GeSi3 (space group P3m1) was studied in revPBE, where its calculated direct gap Eg,dir equals 0.845 eV.
Experimentally, unstrained NaF (NaCl structure, Fm-3m) has a band gap of 11.6 eV. Within GW (G0W0@PBE), rock-salt NaF (space group Fm-3m) (-1% uniaxial deformation along [111]) is found to have a calculated direct gap Eg,dir of 10.56 eV.
Within GW (G0W0@PBEsol), ZrSiC2 (space group R3m) (+0.75% uniaxial deformation along [0001]) is found to have a calculated direct gap Eg,dir of 1.401 eV.
Rb2Te (space group Fm-3m) (on the lattice of K2Te) was studied in r2SCAN, where its calculated direct gap Eg,dir equals 2.863 eV.